Simulation summary

Compound  Space group  System  Method  DOS near E_F (about ±0.4 eV) [states/eV per atom]
Cu3SbTe4  Pmn2_1, #31  substitutional Bi impurity at the Sb site, 1 out of 4  DFT (LDA)  0.475